Task: estimate the LDA result for ordered CdS0.5Se0.5 (space group P4/nmm, #129) (remark: doubtful).
Answer: density of states within about 0.2 eV of the Fermi level 0.150 states/eV per atom

Task: estimate the MEAM (force field) result for Mn2CoNi (space group P4/mmm) (+3.6% shear strain between [100] and [001]).
Answer: energy relative to the unstrained cell 4.155 meV/atom and shear stress 3.210 GPa